At the r²SCAN+rVV10 level, an antiparallel bilayer of PtSe2 with its upper layer shifted 1/6 of the cell's long diagonal from AbC CbA stacking (at -2% biaxial strain, sites lettered from the bottom, anions in capitals, AbC AcB is at 1/3) (remark: not checked against measurements) shows an E − E(AbC AcB) of 62.55 meV per unit cell, an interlayer spacing d (between the facing atomic planes) of 3.548 Å and a ΔV (top vacuum − bottom vacuum) of 10.0 mV.